Calculated properties

## YbCoC2 (Amm2, #38), (011) facet, outermost layer half a plane of Yb, subsurface C
r²SCAN results
workfunction: 2.44 eV

## Au4Ga (Cmmm, #65), (110) facet, outermost layer Au, subsurface Au and Ga
r²SCAN results
workfunction: 4.75 eV

## TbAgAs2 (Pnma, #62), (001) facet, outermost layer As, subsurface TbAgAs
r²SCAN results
workfunction: 3.99 eV

## ScCo3Si2 (P6/mmm, #191), (10-10) facet, outermost layer Si, subsurface 2 Co
r²SCAN results
workfunction: 4.73 eV

## BiIn3Te2 (I4/mmm, #139), (101) facet, outermost layer Bi, subsurface In
r2SCAN+rVV10 results
workfunction: 4.50 eV

## Sc3PtSi3 (Pnma, #62), (001) facet, outermost layer Si, subsurface Sc
r²SCAN results
workfunction: 3.62 eV

## SrAg2Sn2 (I4/mmm, #139), (001) facet, outermost layer Sn, subsurface 2 Ag
r²SCAN results
workfunction: 4.30 eV

## V6C5 (P3112), (0001) surface, ending in 3 V over 3 C
r²SCAN results
workfunction: 4.63 eV

## Fe2AlO4 spinel (Fd-3m, #227), (111) facet, outermost layer Al, subsurface 4 O
r²SCAN results
workfunction: 4.57 eV

## Sc6Ni5 (Immm, #71), (001) facet, outermost layer half a plane of Sc2Ni, subsurface Sc2Ni and Ni
r²SCAN results
workfunction: 3.07 eV

## WRh3 (P6_3/mmc, #194), (10-10) facet, outermost layer 2 Rh, subsurface WRh
r²SCAN results
workfunction: 4.85 eV

## Co3Si (P6_3/mmc, #194), (10-11) facet, outermost layer CoSi, subsurface 2 Co
r²SCAN results
workfunction: 4.72 eV

## HfTi2Mn (Immm, #71), (011) facet, outermost layer half a plane of Hf, subsurface Ti
r²SCAN results
workfunction: 3.71 eV

## NiRu3Al4 (Pmmm, #47), (010) facet, outermost layer Ru2Al2, subsurface NiRuAl2
r²SCAN results
workfunction: 4.81 eV

## Y2MgZn4 (C2/m), (001) surface, ending in Y over Zn
r²SCAN results
workfunction: 3.15 eV

## ScV2Ga4 (I4/mmm, #139), (101) facet, outermost layer 2 Ga, subsurface V
r²SCAN results
workfunction: 4.63 eV